Computed values

GdCo3Pt2 (P6/mmm, #191) by HSE06 hybrid DFT -> volume 16.8 Å³/atom
La3AlS (Pm-3m, #221) by SCAN -> calculated band gap 0.00 eV
FePd7 (Fm-3m, #225) by EAM (force field) -> lowest optical phonon at the zone centre (negative if imaginary) 77.39 cm⁻¹
Ca2La4CoNi3 (Cm, #8), biaxially strained by +2% in the (001) plane by r2SCAN meta-GGA -> calculated band gap 0.00 eV
ScNb2Al (P4/mmm, #123) by DFT (PBEsol) -> lowest optical phonon at the zone centre (negative if imaginary) 157.7 cm⁻¹
Hf6Nb2MoIn3 (Cmmm) by r2SCAN meta-GGA -> density of states within about 0.4 eV of the Fermi level 0.747 states/eV per atom, shear modulus (Hill average) 57.73 GPa, Young's modulus (Hill average) 149.4 GPa, Poisson's ratio (Hill average) 0.294, longitudinal speed of sound in a polycrystal 4.163 km/s, transverse speed of sound in a polycrystal 2.249 km/s
LaCoSb2 (P4/nmm, #129) by r2SCAN+rVV10 -> calculated band gap 0.00 eV
HgBi2 (P-3m1, #164) by mBEEF -> density of states within about 0.4 eV of the Fermi level 0.324 states/eV per atom
Mo2TiSi3 (Amm2, #38), -0.75% [010] uniaxial strain by DFT (PBEsol) -> lowest optical phonon at the zone centre (negative if imaginary) 97.26 cm⁻¹
MoSi2-type Zr2Pd by DFT (PBEsol) -> resistivity times mean free path, ρλ (in the basal plane) 12.28 10⁻¹⁶ Ω m², resistivity times mean free path, ρλ (along c) 13.32 10⁻¹⁶ Ω m²
Be2Si2BiSb3 (C2) by SCAN -> calculated band gap 0.52 eV
Ga5PAsSb3 (R3m), +1.6% biaxial strain in the (10-10) plane by HSE06 hybrid DFT -> volume 26.6 Å³/atom
WMoS2Se2 (P-6m2, #187) by rVV10 (remark: without LO-TO splitting) -> highest zone-center phonon frequency 403 cm-1
La2AsTe (P4/mmm) by DFT-LDA -> density of states within about 0.2 eV of the Fermi level 0.394 states/eV per atom, mean Fermi velocity 6.740 10⁵ m/s
HfTiCN (I41md) by BLYP -> calculated band gap 0.00 eV
TaMo2SiC4 (P3m1, #156) by optB86b-vdW -> density of states within about 0.2 eV of the Fermi level 0.127 states/eV per atom
Sc2AlN3 (Immm), at 2 GPa by DFT (PBEsol) -> longest distance from N to its first shell of neighbours 2.223 Å, change in volume -0.882 %
Al6SbAs5 (Cm, #8), in the Ga6SbAs5 lattice by r2SCAN meta-GGA -> lowest optical phonon at the zone centre (negative if imaginary) 50.88 cm⁻¹
Ti2PtAu (P4/mmm, #123) by HSE06 hybrid DFT -> density of states within about 0.2 eV of the Fermi level 0.802 states/eV per atom, mean Fermi velocity 4.823 10⁵ m/s
Ge2STe3 (Cm, #8), (001) biaxial strain, ε∥ = +1.6%, ε⊥ = 0 by HSE06+D3(BJ) (remark: doubtful: a control may not isolate what it is meant to, or may not be quite as described) -> calculated band gap 0.47 eV
Co2NiAl3 (C2/m, #12), biaxially strained by -4.5% in the (001) plane by PET-OMat-S (machine-learned potential) -> lowest optical phonon at the zone centre (negative if imaginary) 149.6 cm⁻¹
Ca3Al4Sn2 (P-62m, #189) by DFT (PBEsol) -> volume 23.2 Å³/atom
SrIrCuZn (R3m, #160) by optB88-vdW -> formation energy -0.24 eV/atom
Nb2WB6 (R-3m, #166) by RPA@r2SCAN -> formation energy -0.51 eV/atom